Simulation summary

tetragonal AgPb2BS4 (I-42m, No. 121)
functional: r²SCAN+rVV10
net magnetic moment: 0.00 μB per atom

Ag2BiSe2 (P-3m1)
functional: r²SCAN
net magnetic moment: 0.00 μB per atom

orthorhombic Cr3B4 (Immm, No. 71)
functional: r²SCAN
net magnetic moment: 0.00 μB per atom

orthorhombic Cd(OH)2 (Pmn2_1, No. 31)
functional: r²SCAN+D4
net magnetic moment: 0.00 μB per atom

tetragonal Mn3SbO8 (P-42_1m, No. 113)
functional: r²SCAN+U
net magnetic moment: 0.83 μB per atom

tetragonal Rb2ZnSiS4 (I-4, No. 82)
functional: r²SCAN+rVV10
net magnetic moment: 0.00 μB per atom

orthorhombic YGa (Cmcm, No. 63)
functional: GGA-PBE
net magnetic moment: 0.00 μB per atom

hexagonal Hf3Ti2Pt3C (P6_3/mcm, No. 193)
functional: r²SCAN
net magnetic moment: 0.00 μB per atom

tetragonal SrSiAs2 (I-42d, No. 122)
functional: r²SCAN+rVV10
net magnetic moment: 0.00 μB per atom

rhombohedral P4OS3 (R3m, No. 160)
functional: r²SCAN+D4
net magnetic moment: 0.00 μB per atom

tetragonal Mn3SiN4 (I-4m2, No. 119)
functional: r²SCAN
net magnetic moment: 0.00 μB per atom

BaY2O4 (Pnma)
functional: r²SCAN
net magnetic moment: 0.00 μB per atom

orthorhombic NaCuF4 (Cmc2_1, No. 36)
functional: r²SCAN
net magnetic moment: 0.00 μB per atom

tetragonal NaZnP (P4/nmm, No. 129)
functional: GGA-PBE
net magnetic moment: 0.00 μB per atom

tetragonal RbLi2BP2 (I4/mmm, No. 139)
functional: LAK
net magnetic moment: 0.00 μB per atom

monoclinic CuFeF4 (P2_1/c, No. 14)
functional: r²SCAN+U
net magnetic moment: 0.00 μB per atom

hexagonal BaAl2 (P6_3/mmc, No. 194)
functional: r²SCAN
net magnetic moment: 0.00 μB per atom

Bi3O3SCl (P4/nmm)
functional: r²SCAN+rVV10
net magnetic moment: 0.00 μB per atom

monoclinic Li3GeVO5 (C2/m, No. 12)
functional: r²SCAN+U+rVV10
net magnetic moment: 0.00 μB per atom

rhombohedral RhSCl (R3m, No. 160)
functional: r²SCAN+rVV10
net magnetic moment: 0.00 μB per atom

LaHfNbO6 (Imm2)
functional: r²SCAN
net magnetic moment: 0.00 μB per atom

Sn2SbS2I3 (Cmc21)
functional: r²SCAN+rVV10
net magnetic moment: 0.00 μB per atom

orthorhombic Ba4MgO5 (Cmc2_1, No. 36)
functional: r²SCAN
net magnetic moment: 0.00 μB per atom

orthorhombic CsAgNpS3 (Cmcm, No. 63)
functional: r²SCAN
net magnetic moment: 0.50 μB per atom